crystal, space group, method, result
AlBN2, P21, r²SCAN, energy of formation -1.43 eV/atom
Ca2NiMoO6, C2/m, r2SCAN+U, net moment 0.00 μB/atom
Al2Mo4O9, P-3c1, HSE, energy of formation -2.17 eV/atom
InSnSb, I-4m2, r2SCAN+rVV10, net moment 0.00 μB/atom